Computed values

InGaZnO4 (IGZO) (P2/m), complex formed by Li replacing Zn and an O vacancy, with its cations ordered, on the O site with 3 In + 1 Zn neighbours at a mean 2.12 Å, net spin 0 μB at charge +1 and 1 μB at charge 0, in a metastable form at charge +1 | HISS (remark: one charge is never the lowest (negative U); this method missed its lab check) | ε(0/+1) − Ev: 3.59 eV | Ec − ε(0/+1): 0.45 eV
monoclinic HfO2 (P21/c), Au on Hf's site, in its lowest form at each charge | hybrid DFT (HSE06) (remark: not checked against measurements) | ε(+1/+2) − Ev: 0.26 eV | shift per unit pressure of the (+2/+1) defect level measured from the valence band edge, ET − EV: -3 meV/GPa | pressure coefficient of the energy separation from the (+2/+1) level up to the CBM: 4 meV/GPa
ZrO2 (zirconia) (Pca2_1), Be replacing Zr | r²SCAN with HSE06 band edges (remark: the host's gap may be too narrow; the carriers probably lie mostly on the host's atoms) | ε(-2/0) − Ev: 1.50 eV | Ec − ε(-2/0): 3.99 eV
zinc-blende Si0.5Ge0.5 (F-43m), Ge self-interstitial, an ordered alloy, net spin 1 μB at charge +1 and 0 μB at charge 0, in a metastable form at charge +1 | hybrid DFT (HSE06) (remark: one charge is never the lowest (negative U); the same atoms are lower as another defect) | ε(0/+1) − Ev: 0.11 eV | Ec − ε(0/+1): 0.98 eV
Se vacancy in freestanding monolayer 1T-ZrSe2 | r²SCAN+rVV10 (remark: a shallow level, mostly set by the cell's size; depends on the cell's size; such values missed their lab check) | ε(+1/+2) − Ev: 0.44 eV | Ec − ε(+1/+2): 0.40 eV | vacuum-referenced (+2/+1) charge transition level: -5.55 eV | ε(0/+1) − Ev: 0.69 eV | Ec − ε(0/+1): 0.15 eV | vacuum-referenced (+1/0) charge transition level: -5.30 eV
bixbyite dysprosium oxide, C interstitial defect | DD-RSH-CAM (remark: a lower state may be missing; a charge may not be stable; the host's gap may be too wide; this method missed its lab check; 4f levels left out) | ε(0/+1) − Ev: 4.57 eV | Ec − ε(0/+1): 2.17 eV | ε(-1/0) − Ev: 4.63 eV | Ec − ε(-1/0): 2.10 eV
Si (silicon), Fe at a substitutional site, net spin 4 μB at charge 0 and 5 μB at charge -1 | HISS (remark: the spin is unsure; this method missed its lab check) | ε(-1/0) − Ev: 0.50 eV | Ec − ε(-1/0): 0.93 eV
4H-silicon carbide, Pt replacing Si, on the hexagonal site of Si, net spin 3 μB at charge -1 and 2 μB at charge -2 | DD-r²SCAN | ε(-2/-1) − Ev: 2.84 eV | Ec − ε(-2/-1): 0.66 eV
free-standing 2H-MoS2 monolayer with an adsorbed Cl atom | r²SCAN+rVV10 + spin-orbit coupling (remark: such values missed their lab check) | ε(0/+1) − Ev: 0.25 eV | Ec − ε(0/+1): 1.48 eV | vacuum-referenced (+1/0) charge transition level: -5.88 eV | ε(-1/0) − Ev: 1.14 eV | Ec − ε(-1/0): 0.58 eV | vacuum-referenced (0/-1) charge transition level: -4.98 eV
wurtzite GaN (P63mc), interstitial Ir, net spin 0 μB at charge +3 and 1 μB at charge +2, in a metastable form at charge +2 | DFT (r2SCAN) (remark: one charge is never the lowest (negative U); this method missed its lab check) | ε(+2/+3) − Ev: 1.12 eV | Ec − ε(+2/+3): 1.24 eV
monoclinic arsenic triselenide (P2_1/c), Ru interstitial defect | r²SCAN+rVV10 with HSE06 band edges (remark: a lower state may be missing; less sure for a partly filled d or f shell; a charge may not be stable) | ε(+1/+2) − Ev: 0.88 eV | Ec − ε(+1/+2): 1.12 eV | ε(0/+1) − Ev: 0.99 eV | Ec − ε(0/+1): 1.01 eV | ε(-1/0) − Ev: 1.21 eV | Ec − ε(-1/0): 0.78 eV
rutile tin dioxide (P4_2/mnm), Sc replacing Sn | DD-RSH-CAM (remark: less sure for a partly filled d or f shell; a lower state may be missing; the host's gap may be too wide; this method missed its lab check) | ε(-1/0) − Ev: 1.81 eV | Ec − ε(-1/0): 2.33 eV
Se vacancy in freestanding monolayer 1T-PtSe2 | r²SCAN+rVV10 + spin-orbit coupling (remark: such values missed their lab check) | ε(0/+1) − Ev: -0.10 eV | Ec − ε(0/+1): 1.50 eV | vacuum-referenced (+1/0) charge transition level: -5.86 eV | ε(-1/0) − Ev: 1.29 eV | Ec − ε(-1/0): 0.11 eV | vacuum-referenced (0/-1) charge transition level: -4.46 eV
vanadium on W's site in free-standing monolayer WSe2 (2H) under 2% biaxial compression | hybrid DFT (HSE06) (remark: such values missed their lab check) | ε(-1/0) − Ev: 0.62 eV | Ec − ε(-1/0): 1.53 eV | vacuum-referenced (0/-1) charge transition level: -4.78 eV
beta-silicon nitride (P6_3/m), N antisite on the Si site, net spin 1 μB at charge -2 and 0 μB at charge -3 | DD-r²SCAN | ε(-3/-2) − Ev: 4.52 eV | Ec − ε(-3/-2): 2.43 eV
C (Fd-3m), Y on C's site, in its lowest form at each charge | DFT (r2SCAN) | ε(-1/0) − Ev: 1.91 eV | shift per unit pressure of the (0/-1) defect level measured from the valence band edge, ET − EV: 2 meV/GPa | pressure coefficient of the energy separation from the (0/-1) level up to the CBM: 3 meV/GPa
ordered Hf0.5Zr0.5O2 (P-1), Si replacing O, an ordered alloy, on the 2i site with 1 Hf + 2 Zr + 1 O neighbours at a mean 2.20 Å | hybrid DFT (HSE06) (remark: an unsure finite-size correction; the host's gap may be too narrow) | ε(+4/+6) − Ev: 2.66 eV | Ec − ε(+4/+6): 2.79 eV
sinoite (disilicon dinitride oxide), Mo interstitial defect | G0W0@r²SCAN + r²SCAN relaxation energies (remark: a lower state may be missing; less sure for a partly filled d or f shell; a charge may not be stable; the host's gap may be too narrow; not converged with the cell's size; not checked against measurements) | ε(-2/-1) − Ev: 6.17 eV
alpha-quartz silica (P3_221), Re replacing Si | hybrid DFT (HSE06) (remark: spin-orbit coupling matters here, and is left out; less sure for a partly filled d or f shell; a charge may not be stable; the host's gap may be too narrow) | ε(-3/-2) − Ev: 7.69 eV | Ec − ε(-3/-2): 0.13 eV
Ge (germanium), Ti at a substitutional site, net spin 0 μB at charge 0 and 1 μB at charge -1 | HISS (remark: this method missed its lab check) | ε(-1/0) − Ev: 0.31 eV | Ec − ε(-1/0): 0.76 eV [measured: Ge (Fd-3m): defect level above the valence band 0.028 eV (for Ti, single acceptor, 0/-, substitutional, corrected for Poole-Frenkel effect, DLTS), defect level above the valence band 0.028 eV (for Ti, single acceptor 0/-, substitutional, corrected for Poole-Frenkel effect, DLTS)]
α-alumina, S replacing O | G0W0@r²SCAN + r²SCAN relaxation energies (remark: the host's gap may be too narrow; not converged with the cell's size; not checked against measurements) | ε(+1/+2) − Ev: 2.39 eV | ε(0/+1) − Ev: 2.35 eV
AlSb (aluminum antimonide), P replacing Al | r²SCAN+rVV10 with HSE06 band edges (remark: spin-orbit coupling matters here, and is left out) | ε(+1/+2) − Ev: 0.33 eV | Ec − ε(+1/+2): 1.43 eV | ε(0/+1) − Ev: 0.77 eV | Ec − ε(0/+1): 0.98 eV | ε(-1/0) − Ev: 1.62 eV | Ec − ε(-1/0): 0.13 eV
GeAsSe (Pnna), Ru interstitial defect | hybrid DFT (HSE06) (remark: a lower state may be missing; less sure for a partly filled d or f shell; this method missed its lab check) | ε(-1/0) − Ev: 1.71 eV | Ec − ε(-1/0): 0.60 eV
h-BN (P63/mmc), Ta on B's site | r²SCAN+rVV10 with HSE06 band edges (remark: spin-orbit coupling matters here, and is left out; less sure for a partly filled d or f shell; a charge may not be stable; the host's gap may be too narrow) | ε(-2/-1) − Ev: 5.23 eV | Ec − ε(-2/-1): 0.28 eV